According to a collision-limit estimate on ωB97M(2)//PBE0-D3(BJ) with Lindemann falloff, the gas-phase reaction PtI2 → PtI + I (remark: not checked against measurements; spin-orbit coupling is treated only roughly; the program warned about an electronic state) has a log₁₀ kub (s⁻¹), upper bound at T = 300 °C and p(N2) = 100 Pa of -10.7.
At the PBE0-D3(BJ)/SMD//B3LYP-D4 level, the aqueous cleavage of the Si-Si bond of SiH-Si under the dimer of a nine-atom cage cut from Si(100) and capped with H (a cluster model of silicon) by HF (3 further explicit waters, etchant at 1 mol/L, direct path with no adduct) (remark: this method missed its lab check; no saddle was found, so a constrained structure stands in for it) shows a Gibbs energy of the first transition state relative to the separated reactants (Si-F forms, Si-Si breaks and 2 H transfers, 25 °C) of 121.9 kJ/mol.